Computed values

reaction MoCp(CO)2(NO)(g) + 6 O2(g) → Mo(s) + 7 CO2(g) + 5/2 H2(g) + NO(g) / CCSD(T) with measured sublimation enthalpies / enthalpy change of the reaction at 298 K: -25.48 eV
reaction Ru(acac)3(g) + 33/17 BH3(g) → Ru(s) + 33/17 BH2OC(CH3)(CHC(CH3)(O))(g) + 15/17 CH3CHO(g) + 1.456 C2H4(g) + 0.6176 CO2(g), acac: acetylacetonate / ωB97M-V with measured sublimation enthalpies (remark: this method missed its lab check) / enthalpy change of the reaction at 298 K: -3.59 eV